First-principles data

crystal  system  method  remark  energy level above the valence band of silicon for a vertical change of charge state from 0 to +1 [eV]  ionic relaxation energy in charge state +1 after a vertical transition from charge state 0 [eV]  mass-weighted displacement ΔQ between charge states +1 and 0 [amu^½ Å]
P on Si's site near the interface of SiO2 on Si(001) (model 3)  1.5 Å into the amorphous SiO2 from interface 2, at a site bonded to 4 O  hybrid DFT (HSE06)  one site in one model; one charge is only metastable; includes a wider rearrangement of the stack; this method missed its lab check; includes rebonding  0.23  1.30  14.7